| Crystal | Space group | Case | Theory | Remark | Isotropic hyperfine constant a(²⁹Si) [MHz] | b(²⁹Si) (A∥ = a + 2b) [MHz] |
|---|---|---|---|---|---|---|
| 4H-silicon carbide | - | complex formed by a P atom occupying a Si lattice site and a vanadium atom occupying a Si lattice site, 4H polytype, charge +1, spin 1/2, on the quasi-cubic site of Si and the quasi-cubic site of Si, about C1 symmetry, nucleus: Si with 4 C at 1.88 to 1.89 Å, 3.06 Å from the atom with the most spin | DD-PBE0 on HSE06 geometries | the isotropic part lacks core polarization | -33.2 | -1.91 |
| diamond cubic Si | Fd-3m | Ge on Si's site next to S on Si's site, charge +1, spin 1/2, about C3v symmetry, nucleus: Si with 4 Si at 2.35 to 2.36 Å, 3.65 Å from the atom with the most spin, mean of 3 alike | DD-PBE0 on HSE06 geometries | the isotropic part lacks core polarization | -21.6 | -1.51 |
| beta-silicon nitride | - | Rh interstitial, charge 0, spin 1/2, about C1 symmetry, nucleus: Si with 4 N at 1.73 to 1.75 Å, 2.72 Å from the atom with the most spin | DD-PBE0 on HSE06 geometries | the isotropic part lacks core polarization | 2.07 | -0.46 |
| alpha-quartz silicon dioxide | #154 | Ga–Ga defect pair (Ga_Si–Ga_Si), charge -1, spin 1/2, about C1 symmetry, nucleus: Si with 4 O at 1.59 to 1.62 Å, 3.4 Å from the atom with the most spin | DFT-HSE06 | the isotropic part lacks core polarization | 0.56 | -0.36 |